Calculated properties

* bilayer of α-In2Se3 (fourfold side up) on α-In2Se3 (fourfold side down) midway between AbBcA BaCcB and AbBcA CbAaC stacking, at +2% biaxial strain, sites lettered from the bottom, anions in capitals: r²SCAN+rVV10 (remark: not checked against measurements) energy referenced to the AbBcA BaCcB stacking order 25.37 meV per unit cell, interlayer distance between facing atomic planes 3.173 Å